* Tl2Cu2SnSe4(110) (Fmm2), 12.0 Å film: SOGGA IP 5.1 eV
* MgPb3S4(10-10) (R-3m), 5.8 Å film: r²SCAN IP 4.9 eV
* In2Ga2AlN5(100) (C2), 14.8 Å film: MS1 IP 5.2 eV
* CaCuAs(110) (I41md), 4.3 Å film: r2SCAN+D3(BJ)-ATM+SOC IP 3.9 eV
* HfTiSe4(110) (Imma), 5.2 Å film: r²SCAN IP 5.8 eV
* AlSiO3(10-10) (P-31m), 4.1 Å film: HISS IP 6.9 eV
* NaAuSe2(010) (P21/c), 8.4 Å film: GGA-PBEsol IP 4.7 eV
* Li2SrSe2(11-20) (P-3m1), 6.4 Å film: TPSS IP 4.7 eV
* WTiO4, thin film exposing the (110) face, about 7 Å thick ({100} on the underlying tetragonal axes), with Se for the outermost O: r²SCAN IP 5.4 eV
* NaO(11-20) (P63/mmc), 3.7 Å film: TASK IP 1.9 eV
* CaPb2Te3 (P-3m1), (11-20) surface, 11.3 Å film: SOGGA IP 4.4 eV
* FrLiPo(100) (P4/nmm), 10.3 Å film: HSE IP 4.0 eV